Simulation summary

| compound | system | theory | remark | log10 of the net rate per site in s⁻¹ at 150 °C, ignoring competing reactions | log10 of the net rate per site in s⁻¹ at 250 °C, ignoring competing reactions | log10 of the net rate per site in s⁻¹ at 350 °C, ignoring competing reactions |
|---|---|---|---|---|---|---|
| amorphous HfO2 with 6.7 OH/nm² | reaction O-H* + HfCp(OMe)3 → O-Hf(OMe)3* + CpH (HfCp(OMe)3 = (cyclopentadienyl)trimethoxohafnium) at a full inhibitor layer of acetic acid (bound by AcOH + OH* → C2H3O2* + H2O; 6.7 per nm²), less one molecule per cell,, cell footprint 1.19 nm², gas pressure set to 10 Pa | transition-state theory on rev-vdW-DF2//r²SCAN+rVV10 | not checked against measurements; a surface atom is drawn up, over an unknown barrier; an unconfirmed saddle; one patch of a glass that a learned potential made; with estimated vibrations | -18.0 | -16.0 | -14.5 |